Computed values

At the BEEF-vdW level, Lu3CAs (Cmcm) shows an average volume per atom of 20.2 Å³/atom.
According to DFT (PBEsol), IrCu8 (I4/mmm) has an average volume per atom of 11.7 Å³/atom.
According to DFT (PBEsol), GeV2C2Sn (I-4m2) has an average volume per atom of 15.9 Å³/atom.
At the PET-OMAD-S (machine-learned potential) level, NiAl3 (nickel trialuminide) (Pmmm) shows an average volume per atom of 13.8 Å³/atom.
According to DFT (r2SCAN), Ga4P2AsSb (P3m1) (-1.5% isotropic strain within the (0001) plane) has an average volume per atom of 22.3 Å³/atom.
At the DFT (PBEsol) level, NbMo2O6 (P42/mnm) (-3% biaxial strain in the (100) plane) shows an average volume per atom of 10.9 Å³/atom.
According to hybrid DFT (HSE06), CaZn5Se2Te4 (P3m1) has an average volume per atom of 29.0 Å³/atom.
According to DFT (r2SCAN), Lu2Cr2C3 (C2/m) has an average volume per atom of 12.7 Å³/atom.
At the DFT (PBEsol) level, Ni6PtGe4 (P3m1) shows an average volume per atom of 12.9 Å³/atom.
According to r2SCAN+rVV10, Ni5Pd (P4/mmm) (no spin) has an average volume per atom of 11.1 Å³/atom.
According to DFT (PBEsol), Ir7Al3 (C2/m) (+2% isotropic strain within the (010) plane) has an average volume per atom of 14.1 Å³/atom.
At the hybrid DFT (HSE06) level, Sr2YBiO2Te3 (Cm) (-2.4% isotropic strain within the (001) plane) shows an average volume per atom of 27.0 Å³/atom.
At the MACE-MPA-0 (machine-learned potential) level, Sc4AsTeSeS (P2/m) shows an average volume per atom of 21.1 Å³/atom.
According to rev-vdW-DF2, TeOI2 (P21/c) (at 1 GPa) has an average volume per atom of 30.2 Å³/atom.
At the GFN1-xTB (tight binding) level, B5PAs4 (R3m) shows an average volume per atom of 12.8 Å³/atom.
According to DFT (PBEsol), La6In3PSe2 (C2/m) has an average volume per atom of 30.2 Å³/atom.